Calculated properties

crystal; case; functional; remark; segregation energy from a substitutional site in bulk Ru (negative if bound) [eV]
Pd at the (20-21)[1-210] symmetric tilt grain boundary of hcp Ru; Ru substitutional site, 2.2 Å off the boundary plane, 1 solute/0.72 nm²; r2SCAN meta-GGA; this method missed its lab check; -0.14